First-principles data

compound & space group & theory & remark & maximum zone-center phonon frequency (no LO-TO splitting) [cm-1] \\
\hline
Al$_{2}$W$_{5}$ & No. 166 & GGA-PBEsol & without LO-TO splitting & 323 \\